Calculated properties

amorphous InGaZnO4 of low density (4.75 g/cm³), Ga atom (bonded to 4 O; 2.94 Å from the defect) at interstitial H (charge -1; as a hydroxyl; nearest metals Zn at 2.5 Å, In at 2.8 Å, Ga at 2.9 Å, In at 2.9 Å and Ga at 3.5 Å) | DFT (r2SCAN) (remark: not checked against measurements; a learned potential made the glass; it may ionize in a larger cell; metals trap two of the electrons, and in HSE06 such forms are almost never as stable as charge +1; includes a lasting rearrangement of the glass; without the cell's charged background, about 0.2 eV higher per unit of positive charge; with the core hole its sign may differ) | initial-state Ga 1s core-level binding energy shift relative to the Ga average in the defect-free film: -0.03 eV | Ga 1s BE shift (initial state only, same atom, defective minus pristine): 0.23 eV